Simulation summary

Calculations on O-deficient site (V_O) with added H close to the a-HfO2/a-SiO2 interface (distance from interface 1 into the amorphous HfO2: 1.2 Å) with HSE (remark: one site in one model; a metastable level; includes a wider rearrangement of the stack; its rebonding leaves an atom further out short of a bond; its depth differs with its charge; this method missed its lab check) yield a transition level above valence band of amorphous HfO2 (0/-1) of 4.46 eV.